Simulation summary

At the ωB97M-V//ωB97X-D3(BJ) level, the gas-phase dissociative ionization e⁻ + HfCl3(SMe) → HfCl2(SMe)⁺ (rearranged) + Cl + 2 e⁻ (remark: not checked against measurements) shows a reaction threshold energy from thermochemistry at 0 K of 12.49 eV.

At the HSE06 on r²SCAN geometries level, an In atom (bonded to 5 O; 2.69 Å from the defect) at interstitial H (charge +1; as a hydroxyl; nearest metals Ga at 2.4 Å, In at 2.7 Å, In at 2.7 Å, Ga at 3.0 Å and Zn at 3.3 Å) in amorphous phase of In-Ga-Zn-O with 1:3:2 cation stoichiometry (remark: such values missed their lab check, which had only other elements; a learned potential made the glass) shows a ¹¹⁵In quadrupolar coupling constant C_Q of 166 MHz.

At the r²SCAN+rVV10 level, (1-ethyl-1,4-cyclohexadiene)(ethylbenzene)ruthenium adsorbed on a full inhibitor layer of bis(dimethylamino)dimethylsilane (bound by SiMe2(NMe2)2 → SiC4H12N* + C2H6N*; 1.1 per nm²) on bare TiN(100) (1.78 nm² cell) (remark: its electronic state is in doubt) shows a shortest distance from the molecule's H to the surface's Ti of 3.14 Å, a z(Ru, precursor) − z(top heavy atom, undisturbed layer) of 2.7 Å and a net QTAIM (Bader) charge of the adsorbed species of -0.03 e.

According to RPBE//r²SCAN+rVV10, the reaction HCl(g) → HCl(surface, split or whole) on hydroxylated anatase TiO₂(001) (4.7 nm⁻² terminal OH) with 1.6 nm⁻² adsorbed HCl (1.28 nm² surface cell) (remark: not checked against measurements) has a mean ΔE_rxn from zero up to this coverage of -0.33 eV and a mean energy change of the reaction on going from 0.8 nm⁻² to this coverage of -0.36 eV.